Formula, Space group, System, Theory, Remark, Surface energy per unit area [J/m²], experiment
Y4AgAl3(110) surface, "P4/mmm, #123", 12.6-Å-thick slab, DFT (PBEsol), -, 1.22, -
Ti4CrPd3, P4/mmm, "(110) surface, 4.1 Å film", DFT (r2SCAN), doubtful, 1.80, -
Ir2Ni(010) surface, "Immm, #71", 12.9-Å-thick slab, DFT (r2SCAN), -, 2.95, -
TaPd3(100) surface, "Pmmn, #59", 4.5-Å-thick slab, EAM (force field), -, 1.35, -
4H hexagonal silver(11-20) surface, -, 8.6-Å-thick slab, SCC-DFTB (tight binding), -, 1.21, Ag (Fm-3m): mean surface energy 1.14 J/m² (crystal-vapour)
La6GeTe3S2(010) surface, "C2/m, #12", 6.4-Å-thick slab, hybrid DFT (HSE06), doubtful: it includes the strain energy of another functional's geometry, 0.77, -
Pd7In(100) surface, "I4/mmm, #139", 9.8-Å-thick slab, DFT (PBEsol), -, 1.78, -
Zr8Au, I4/mmm, "(001) surface, 6.3 Å film", MACE-MPA-0 (machine-learned potential), -, 1.46, -